DFT results

crystal  symmetry  case  theory  remark  zero-field splitting D (spin-spin part only) [MHz]  size of the zero-field splitting E (spin-spin part only) [MHz]
diamond cubic Si  Fd-3m  Bi on Si's site next to a vacancy of Si, charge -1, spin 1, about C3v symmetry  HSE  such values missed their lab check; not corrected for spin contamination  557  0.00
zinc-blende GaP  F-43m  S on P's site next to a vacancy of Ga, charge 0, spin 1, about C3v symmetry  r2SCAN on HSE06 geometries  such values missed their lab check; not corrected for spin contamination  828  0.00